Simulation summary

TiSi2 [Cmcm], La on Si's site, the lowest of the inequivalent sites by r²SCAN (remark: not checked against measurements) → solution energy (against bulk La and bulk Si) 4.00 eV
AlN in the flat-layer P6_3/mmc-type hexagonal structure (planarity imposed), with Ca on 8.33% and Zr on 8.33% of cation sites, epitaxially strained to the (0001) plane of the wurtzite phase at 0% biaxial strain, single Al<sub>40</sub>Ca<sub>4</sub>Zr<sub>4</sub>N<sub>48</sub> SQS by r²SCAN+rVV10 → mean Bader charge of Al 2.51 e, mean Bader charge of Ca 1.36 e, mean Bader charge of Zr 2.31 e, mean Bader charge of N -2.40 e